DFT results

When diamond (C) (-1% isotropic strain within the (001) plane) is calculated with PBE+D3(BJ), the lowest zone-center optical phonon frequency (negative if imaginary) is 1324 1/cm.
We ran PET-MAD-S 1.6 (machine-learned potential) on Hf₂ZrNbSi₄ (Pmm2) and found that its lowest zone-center optical phonon frequency (negative if imaginary) is -48.55 1/cm.
When Cd₅S₃Se₂ (R3m) (+1% isotropic strain within the (0001) plane) is calculated with Stillinger-Weber (force field), the lowest zone-center optical phonon frequency (negative if imaginary) is 45.96 1/cm.
We ran PBE+D3(BJ) on Bi₂O₂Se (I4/mmm) (ε_[001] = -2.4%, uniaxial) and found that its lowest zone-center optical phonon frequency (negative if imaginary) is 56.35 1/cm.
We ran PET-MAD-S 1.6 (machine-learned potential) on ZrTaGe₂ (Pmmm) and found that its lowest zone-center optical phonon frequency (negative if imaginary) is -78.38 1/cm.
We ran PBE on Mg₂HgSeTe₂ (I4̄m2) (+3.6% (001) biaxial strain, out-of-plane dimension fixed) and found that its lowest zone-center optical phonon frequency (negative if imaginary) is 25.99 1/cm.
When CdZnSeTe (Pmm2) is calculated with Stillinger-Weber (force field), the lowest zone-center optical phonon frequency (negative if imaginary) is 97.14 1/cm.
We ran PET-OMat-S (machine-learned potential) on BiRuAl2O6 (R3) and found that its lowest zone-center optical phonon frequency (negative if imaginary) is 128.8 1/cm.
When InAlAsSb (R3m) (on the lattice of InGaAsSb) is calculated with PBE, the lowest zone-center optical phonon frequency (negative if imaginary) is 45.93 1/cm.
When ZrWGeSi₃ (Amm2) is calculated with PET-OMAD-S (machine-learned potential), the lowest zone-center optical phonon frequency (negative if imaginary) is 129.7 1/cm.
We ran SevenNet-l3i5 (machine-learned potential) on AuInSeTe (P3m1) and found that its lowest zone-center optical phonon frequency (negative if imaginary) is 18.63 1/cm.
We ran PET-MAD-S 1.6 (machine-learned potential) on Ca3NF3 (Pm-3m) and found that its lowest zone-center optical phonon frequency (negative if imaginary) is 144.9 1/cm.
We ran LAK on cubic perovskite SrHfS₃ and found that its lowest zone-center optical phonon frequency (negative if imaginary) is -71.29 1/cm.
We ran GFN1-xTB (tight binding) on Al₃P₂As (P3m1) and found that its lowest zone-center optical phonon frequency (negative if imaginary) is 60.25 1/cm.
We ran SevenNet-0 (machine-learned potential) on MgZnO₂ (P3m1) and found that its lowest zone-center optical phonon frequency (negative if imaginary) is 81.62 1/cm.
We ran MACE-MPA-0 (machine-learned potential) on RuWCN (Pmm2) and found that its lowest zone-center optical phonon frequency (negative if imaginary) is 33.60 1/cm.